{"formula": "gas-phase conversion of ScCl₃ to Sc(SiH₃)Cl₂ via silylation by SiH₄ with release of HCl", "xc": "transition-state theory with Eckart tunneling on CCSD(T)//ωB97X-D3(BJ)", "remark": "not checked against measurements; in ωB97M-V at 300 °C it's limited by the products' separation, so only an upper bound; its basis overbinds saddles with such heavy atoms, so the barrier is probably too low", "log10 of the rate constant in cm³ molecule⁻¹ s⁻¹ (100 °C, high-pressure limit)": -39.2, "log10 of the rate constant in cm³ molecule⁻¹ s⁻¹ (200 °C, high-pressure limit)": -32.6, "log10 of the rate constant in cm³ molecule⁻¹ s⁻¹ (300 °C, high-pressure limit)": -28.3, "log10 of the rate constant in cm³ molecule⁻¹ s⁻¹ (400 °C, high-pressure limit)": -25.3}